We ran B2GP-PLYP-D3(BJ)//ωB97X-D3(BJ) on electron-impact ion-pair formation from gas-phase Ir(CO)(PH3) producing Ir(PH3)⁻ and CO⁺ (remark: not checked against measurements; a ground state's spin is unsure) and found that its thermochemical threshold energy at 0 K is 15.90 eV.